* HfO2 in Pca21, C on O's site next to a vacancy of O, charge +1, spin 1/2, on the O site with 4 Hf at a mean 2.18 Å and the O site with 4 Hf at a mean 2.18 Å, about C1 symmetry, nucleus: Hf with 7 O at 2.02 to 2.25 Å, 4.45 Å from the atom with the most spin: DD-PBE0 on HSE06 geometries (remark: this charge is never the stable one; the electron may be partly the host's own) ∫(ρ↑ − ρ↓) dV over the atom's Voronoi cell 0.007 electrons